Simulation summary

the reaction Mo(N(CH3)2)4* → Mo(N(CH3)2)3* + N(CH3)2* on Mo/Si-terminated tetragonal MoSi2(110)
functional: optB88-vdW//rev-vdW-DF2
remark: this method puts whole depositions too far uphill
Δ_rE for separately adsorbed species: -0.62 eV

Ge(111), with one H on each top Ge atom, etch step (*Ge)SiF3 + HF(g) → *GeH + SiF4(g) (HF breaking the last Si-Ge back bond), 1.25 nm² cell
functional: transition-state theory on HSE06-D3(BJ)//r2SCAN+rVV10
remark: r2SCAN+rVV10 missed its lab check on barriers
log10 of the rate of passage through the TS in s⁻¹ per free site from the gas-phase reactant at 1 Torr and 25 °C: -19.6
log10 of the rate of passage through the TS in s⁻¹ per free site from the gas-phase reactant at 1 Torr and 250 °C: -10.1
log10 of the rate of passage through the TS in s⁻¹ per free site from the gas-phase reactant at 1 Torr and 600 °C: -5.0
log₁₀ of the surface reaction rate constant k (s⁻¹) from the adsorbed state at 25 °C: -13.3
log₁₀ of the surface reaction rate constant k (s⁻¹) from the adsorbed state at 250 °C: -2.7

O_i near the a-Al₂O₃/a-InGa₃Zn₂O₈ interface, 0.2 Å from interface 1 in a-InGa₃Zn₂O₈, bonded to 1 O for q = +2 and to 2 Ga + 2 Zn for q = -2, E_F at the VBM of a-InGa₃Zn₂O₈, relative to O₂ molecules
functional: HISS
remark: one site in one model; the defect moves or rebonds away from this site; not checked against measurements
ΔH_f (q = 0): 1.00 eV

Si vacancy with added H near the interface of SiO2 on 4H-SiC(11-20), depth 2.3 Å in 4H-SiC, interface 1
functional: HSE06 hybrid DFT
remark: one site in one model; this method missed its lab check
C1̄3 A_iso for the atom with the most unpaired spin in the -2 charge state: 115.5 MHz